First-principles data

We ran GGA-PBEsol on HfZr5VSb2 (space group Amm2) and found that its average distance d_avg from Hf to the 2 nearest atoms is 2.993 Å.